LiHoSn intermetallic [P6_3mc] was studied in r2SCAN meta-GGA, where its plasma frequency equals 1.84 eV, its root-mean-square Fermi velocity equals 4.02 ×10⁵ m/s, its electrical resistivity times electron MFP equals 62.8 ×10⁻¹⁶ Ω m², its smallest principal plasma frequency equals 1.64 eV, its ω_p,max equals 1.93 eV and its ρλ along the most favorable axis equals 59.6 ×10⁻¹⁶ Ω m². Within HSE06 hybrid DFT, Cs4Ag6S5 [P31m] is found to have a theoretical bandgap energy of 3.15 eV.